Computed values

orthorhombic intermetallic Ni₅Ga₃Sn₂ (space group Cmcm)
functional: r2SCAN
electrons per atom (filled shells, Sn 5s): 1.4
band centre from the Fermi level (filled shells, Sn 5s): -8.13 eV
electrons per atom (filled shells, Sn 5p): 2.8
band centre from the Fermi level (filled shells, Sn 5p): -4.07 eV